DFT results

trigonal BaSrPd2Zn2 (P-3m1) was studied in DFT (r2SCAN), where its volume equals 25.2 Å³ per atom.
hexagonal Ti2Hf3CN4 (P-6m2) was studied in DFT (r2SCAN), where its volume equals 11.3 Å³ per atom.
Within r2SCAN+rVV10, orthorhombic MgHgBeS3 (Imm2) (-3% biaxial strain in the (001) plane) is found to have a volume of 19.9 Å³ per atom.
tetragonal WNi3MgZn (I4/mmm) was studied in DFT (PBEsol), where its volume equals 12.6 Å³ per atom.
TlAlMo2O8 (P-3m1) was studied in SevenNet-l3i5 (machine-learned potential), where its volume equals 17.7 Å³ per atom.
rhombohedral SbScO3 (R3m) was studied in DFT (r2SCAN), where its volume equals 14.8 Å³ per atom.
Within PET-OMat-S (machine-learned potential), tetragonal CaAu2In2 (I4/mmm) is found to have a volume of 24.4 Å³ per atom.
rhombohedral Mg3Cd5S8 (R3m) was studied in DFT (PBEsol), where its volume equals 23.9 Å³ per atom.
Within MACE-MPA-0+D3(BJ) (machine-learned potential), orthorhombic LiGeNO (Pmmn) is found to have a volume of 8.9 Å³ per atom.
Within DFT (r2SCAN), tetragonal Ag3CuCl4 (I-42m) (+3.6% biaxial strain in the (100) plane) is found to have a volume of 24.6 Å³ per atom.
Within MACE-MPA-0 (machine-learned potential), orthorhombic MgSb2 (Pna2_1) is found to have a volume of 36.1 Å³ per atom.
orthorhombic Sr2Mg2PdPtSi4 (C222) (+0.75% biaxial strain in the (100) plane) was studied in rVV10, where its volume equals 20.3 Å³ per atom.
KLuSe2 (P-3m1) (+2% biaxial strain in the (10-10) plane) was studied in PET-MAD-S 1.6 (machine-learned potential), where its volume equals 29.0 Å³ per atom.
CaMo2O4 (I41/amd) was studied in SOGGA11, where its volume equals 11.6 Å³ per atom.
Within MACE-MPA-0 (machine-learned potential), orthorhombic Ta2Co2Ir3Rh (Fmmm) is found to have a volume of 14.2 Å³ per atom.
Within DFT (PBEsol), monoclinic Cd3HgZn2Te6 (Cm) (+1% biaxial strain in the (100) plane) is found to have a volume of 32.2 Å³ per atom.